Simulation summary

Task: estimate the HSE06 result for Al₄SiGe₃P₄ in #8.
Answer: ΔEf -0.4 eV atom⁻¹

Task: estimate the MACE-MPA-0 (machine-learned potential) result for Co₄Ru₂ScZrC₂ in #139.
Answer: mean atomic volume 12 A^3/atom